Calculated properties

trigonal ordered Sn0.25Si0.75 (#156), [11-20] axis strained uniaxially by -1.6% / LDA / a: 3.993 Å / c: 6.642 Å / crystallographic density Dx: 3.714 g/cc / avg. NN distance rNN: 2.398 Å / shortest Si–neighbor distance in the first coordination shell: 2.347 Å / distance from Si to its farthest first-shell neighbor: 2.577 Å